Computed values

When tricarbonyl(trimethylenemethane)ruthenium adsorbed on a full inhibitor layer of benzoic acid (bound by PhCOOH + OH* → C7H5O2* + H2O; 3.4 per nm²) on a-SiO2 with an OH site density of 4.1 sites/nm² (1.45 nm² cell) is calculated with HSE06-D3(BJ)//r2SCAN+rVV10 (remark: not checked against measurements; one patch of a glass that a learned potential made; the slab has a lower form), the molecular ΔE_ads (negative for binding) is -0.56 eV.
We ran transition-state theory on ωB97M-V//r2SCAN+rVV10 on methoxo(methyl)bis(methylcyclopentadienyl)hafnium adsorbed on non-crystalline Si3N4 with areal densities of 4.3 F and 4.3 NH per square nanometre (1.16 nm² cell, gas at 10 Pa) (remark: not checked against measurements; one patch of a glass that a learned potential made; the slab has a lower form) and found that its log₁₀ of the equilibrium fractional surface coverage of the undissociated molecule at 250 °C, reactions excluded is -5.0.
We ran r2SCAN+rVV10 on tricarbonyl(1,3-cyclohexadiene)ruthenium adsorbed on clean W(110) (1.13 nm² cell) and found that its nearest-neighbour distance from the molecule's Ru to surface W is 2.72 angstrom.
When the reaction [C4H9S]* + MoO2Cl2 → Cl* + [C4H9S]MoO2Cl at a full inhibitor layer of butanethiol (bound by BuSH + F* → C4H9S* + HF; 4.2 per nm²), less one molecule per cell, on non-crystalline HfO2 with an areal fluorine density of 6.7 atoms nm⁻² (1.19 nm² cell) is calculated with r2SCAN+rVV10 (remark: not checked against measurements; from a constrained structure, not a true saddle; one patch of a glass that a learned potential made; the slab has a lower form; the true top may be higher), the transition-state energy relative to the separated reactants is -0.35 eV and the activation barrier relative to the adsorbed state is 0.77 eV.
We ran transition-state theory on HSE06-D3(BJ)//r2SCAN+rVV10 on Si3H8 adsorbed on adsorbate-free Si0.5Ge0.5(100) with p(2×2) dimer buckling (1.22 nm² cell, gas at 10 Pa) (remark: not checked against measurements; one random arrangement of the alloy) and found that its log₁₀ of the equilibrium fractional surface coverage of the undissociated molecule at 250 °C, reactions excluded is -3.6.
We ran optB88-vdW//r2SCAN+rVV10 on the reaction [C8H17S]* + HfCp(NMe2)3 → NMe2* + [C8H17S]Hf(C5H5)(NMe2)2 (HfCp(NMe2)3 = (cyclopentadienyl)tris(dimethylamido)hafnium) at a full inhibitor layer of 1-octanethiol (bound by OctSH → C8H17S* + ½ H2; 5.7 per nm²) on clean Ru(0001) (1.57 nm² cell) (remark: not checked against measurements; from a constrained structure, not a true saddle) and found that its transition-state energy relative to the separated reactants is 9.68 eV and its activation barrier relative to the adsorbed state is 10.40 eV.
When the reaction SiH3(NSi2H6) → SiH2(NSi2H6)* + H* at a full inhibitor layer of butanethiol (bound by BuSH → C4H9S* + ½ H2; 5.6 per nm²), less one molecule per cell, on clean (100) surface of TiN (1.78 nm² cell, gas at 10 Pa) is calculated with transition-state theory on optB88-vdW//r2SCAN+rVV10 (remark: not checked against measurements; the reference layer relaxed to a lower form; with estimated vibrations), the log10 of the back-reaction rate constant in s⁻¹ at 250 °C is 2.6 and the log10 of the reaction probability at 250 °C is -18.4.
We ran transition-state theory on rev-vdW-DF2//r2SCAN+rVV10 on the reaction Ru(EtCp)2 → Ru(EtCp)* + EtCp* (Ru(EtCp)2 = bis(ethylcyclopentadienyl)ruthenium) at a full inhibitor layer of 1,2-ethanedithiol (bound by ethanedithiol → C2H5S2* + ½ H2; 6.1 per nm²), less one molecule per cell, on clean Cu(111) (1.48 nm² cell, gas at 10 Pa) (remark: not checked against measurements; a surface atom is drawn up, over an unknown barrier; from a constrained structure, not a true saddle; the final products' energy is unknown; the reference layer relaxed to a lower form; with estimated vibrations) and found that its log10 of the net rate per site in s⁻¹ at 150 °C, ignoring competing reactions is -33.4, its log10 of the net rate per site in s⁻¹ at 250 °C, ignoring competing reactions is -27.1 and its log10 of the net rate per site in s⁻¹ at 350 °C, ignoring competing reactions is -22.8.
When RuO4 adsorbed on hydroxylated hexagonal La2O3(0001), with 10.0 OH per nm² (1.20 nm² cell) is calculated with transition-state theory on optB88-vdW//r2SCAN+rVV10 (remark: not checked against measurements; an electron probably moves on adsorption; its electronic state is in doubt; the slab has a lower form; the surface has many forms, and lower ones may exist), the Arrhenius E_des for intact molecular desorption at 250 °C is 0.86 eV, the decadic logarithm of the molecular desorption rate constant in s⁻¹ at 150 °C is 5.9, the decadic logarithm of the molecular desorption rate constant in s⁻¹ at 250 °C is 7.9, the decadic logarithm of the molecular desorption rate constant in s⁻¹ at 350 °C is 9.2 and the decadic logarithm of the molecular desorption rate constant in s⁻¹ at 450 °C is 10.1.
We ran transition-state theory on HSE06-D3(BJ)//r2SCAN+rVV10 on the reaction C2H5O* + H2 → EtOH + H* at a full inhibitor layer of ethanol (bound by EtOH + OH* → C2H5O* + H2O; 4.7 per nm²) on a-Ta2O5 with an OH site density of 4.7 sites/nm² (1.27 nm² cell, gas at 10 Pa) (remark: r2SCAN+rVV10 missed its lab check on layers' densities and losses; a higher saddle may lie on the way; an unconfirmed saddle; one patch of a glass that a learned potential made; the slab has a lower form; with estimated vibrations) and found that its Arrhenius E_a of the reaction from the adsorbed state at 250 °C is 1.19 eV, its log10 of the first-order rate constant for reaction of the adsorbed species, in s⁻¹, at 250 °C is 0.3 and its log10 of the reaction probability at 250 °C is -15.4.
We ran r2SCAN+rVV10 on the reaction Ru(EtCp)2 → C14H17Ru* + H* (by C-H scission; Ru(EtCp)2 = bis(ethylcyclopentadienyl)ruthenium) on bare Rh(111) (0.99 nm² cell) (remark: this method missed its lab check on barriers; a higher saddle may lie on the way; crowded by its periodic images; r2SCAN+rVV10's magnetism here may be an artefact) and found that its transition-state energy relative to the separated reactants is -1.86 eV.
We ran transition-state theory on HSE06-D3(BJ)//r2SCAN+rVV10 on MoO2Cl2 adsorbed on 2×1 reconstruction of Si(100) with one NH2 and one H coadsorbed on each dimer and NH2 at the same end of every dimer in a row (1.18 nm² cell) (remark: not checked against measurements) and found that its Arrhenius E_des for intact molecular desorption at 250 °C is 1.21 eV, its decadic logarithm of the molecular desorption rate constant in s⁻¹ at 150 °C is 4.4, its decadic logarithm of the molecular desorption rate constant in s⁻¹ at 250 °C is 7.2, its decadic logarithm of the molecular desorption rate constant in s⁻¹ at 350 °C is 9.0 and its decadic logarithm of the molecular desorption rate constant in s⁻¹ at 450 °C is 10.4.
We ran optB88-vdW//r2SCAN+rVV10 on the reaction C4H9O3P* + H* → C4H10 + O3P* at a full inhibitor layer of butylphosphonic acid (bound by BuPO3H2 → PC4H10O3* + H*; 2.8 per nm²) on wurtzite CoO(0001) with 5.7 bridging OH per nm² (a model of cobalt's native oxide) (1.40 nm² cell) (remark: r2SCAN+rVV10 missed its lab check on layers' densities and losses; other bonds change too; this method nearly closes the oxide's gap) and found that its activation barrier is 2.81 eV.
We ran optB88-vdW//r2SCAN+rVV10 on the reaction Zr(NMe2)4 → C8H23N4Zr* + H* (by C-H scission; Zr(NMe2)4 = tetrakis(dimethylamido)zirconium) on native-oxide model for ruthenium consisting of a disordered RuO2 layer on Ru(0001) with 3.8 OH per square nanometre (1.57 nm² cell) (remark: r2SCAN+rVV10 missed its lab check on barriers; includes a change of the surface's moments; includes a rearrangement of the surface; its electronic state is in doubt; one patch of a glass that a learned potential made) and found that its activation barrier relative to the adsorbed state is 1.54 eV.
When tetrakis(tert-butoxo)hafnium adsorbed on a-InGaZnO4 with an OH site density of 6.9 sites/nm² (2.33 nm² cell) is calculated with transition-state theory on rev-vdW-DF2//r2SCAN+rVV10 (remark: not checked against measurements; includes a rearrangement of the surface; one patch of a glass that a learned potential made; the adsorbed molecule has a nearly broken bond; the slab has a lower form), the Arrhenius E_des for intact molecular desorption at 250 °C is 2.18 eV, the decadic logarithm of the molecular desorption rate constant in s⁻¹ at 150 °C is -3.4, the decadic logarithm of the molecular desorption rate constant in s⁻¹ at 250 °C is 1.6, the decadic logarithm of the molecular desorption rate constant in s⁻¹ at 350 °C is 5.0 and the decadic logarithm of the molecular desorption rate constant in s⁻¹ at 450 °C is 7.4.
We ran HSE06-D3(BJ)//r2SCAN+rVV10 on the reaction Mo(NtBu)2(NMe2)* + H2 → MoH(NtBu)2* + HNMe2 on Cu2O(100) with 5.6 bridging OH per nm² (a model of copper's native oxide), carrying the product of O-H* + Mo(NtBu)2(NMe2)2 → O-Mo(NtBu)2(NMe2)* + HNMe2 (1.43 nm² cell) (remark: not checked against measurements; a higher saddle may lie on the way; an approximate top, which may be no true saddle) and found that its activation barrier relative to the adsorbed state is 0.98 eV and its transition-state energy relative to the separated reactants is 0.86 eV.